DFT results

Task: estimate the PBEsol result for ordered Ba0.5Ca0.5ZrO3 (P4/mmm) (remark: doubtful: it includes the strain energy of another functional's geometry).
Answer: relative energy E_rel (reference: Imm2 structure) 59.98 meV per atom

Q: What does rigid-ion Morse (force field) give for ilmenite-type zinc metasilicate?
A: The relative energy E_rel (reference: Imm2 structure) is -115.4 meV per atom.